DFT results

Within DFT (r2SCAN), tetragonal Ga4NPAs2 (P-4m2) is found to have a density of 5.218 g/cm3, a mean nearest-neighbour distance of 2.270 Å, a cell parameter a of 3.782 Å, a unit-cell edge length c of 10.54 Å and an average first-shell bond length around the Ga site of 2.284 Å. Within HSE06+D3, triclinic C6H12Te2 (P-1) (lattice fixed to that of C6H12Se2) is found to have a mean nearest-neighbour distance of 1.205 Å and an average first-shell bond length around the Te site of 2.055 Å.